electron-impact fragmentation of CFClI gas into the cation CFI⁺ and the atomic anion Cl⁻
functional: r2SCAN-D4//ωB97X-D3(BJ)
remark: not checked against measurements
thermochemical threshold energy at 0 K: 8.46 eV